{"formula": "β-Si3N4(0001) with surface densities of 6.0 nm⁻² for NH2 and 6.0 nm⁻² for NH", "case": "band of the bend of NH bonded to two Si (the lower in wavenumber of 2 such; one mode per cell) at the reacting site before the step N-H* + Hf(NMe2)4 → N-Hf(NMe2)3* + HNMe2, in-plane cell area of 1.5 nm²", "xc": "r²SCAN+rVV10", "relative contribution of the named vibration to the band [%]": 74}
{"formula": "hydroxylated monoclinic HfO2(-111) slab carrying 2.3 bridging and 2.3 terminal OH groups per square nanometer", "case": "band of the bend of OH bonded to Hf (one mode per cell) at the reacting site before the step O-H* + ZnEt2 → O-ZnEt* + C2H6, in-plane cell area of 1.3 nm²", "xc": "r²SCAN+rVV10", "relative contribution of the named vibration to the band [%]": 77}
{"formula": "a-SiO2 (4.1 OH/nm²)", "case": "band of the bend of OH bonded to Si (mixed with the Si-O stretch of OH bonded to Si; motion of the slab's own bonds; the lower in wavenumber of 2 such; one mode per cell) at the reacting site before the step O-H* + SiMe3Cl → O-SiMe2Cl* + CH4, in-plane cell area of 1.5 nm²", "xc": "r²SCAN+rVV10", "remark": "one small patch, and a learned potential made the glass; less sure, as it couples to atoms that were held", "relative contribution of the named vibration to the band [%]": 62}
{"formula": "bare Si(100), with buckled dimers (p(2×2))", "case": "band of the rock of CH2 bonded to C and N (mixed with the rock of CH3 bonded to C; 4 modes per cell) at the reacting site after the step Hf(NEtMe)4 → Hf(NEtMe)3* + NEtMe*, 1.2 nm² cell", "xc": "r²SCAN+rVV10", "remark": "the product may have lower forms", "relative contribution of the named vibration to the band [%]": 47}